{"formula": "gas-phase reaction Zr(SiCl3)Cl3 → ZrCl3 + SiCl3", "xc": "PBE0-D3(BJ)", "d_reactant(Zr-Si), leaving ligand [Å]": 2.727, "total Wiberg-Mayer bond order to the leaving ligand": 0.77, "relaxed force constant of the bond that breaks [N/m]": 118, "atoms-in-molecules (AIM) charge on the leaving ligand in the reactant [e]": -0.43, "vertical electronic dissociation energy (unrelaxed fragments) [kJ/mol]": 249}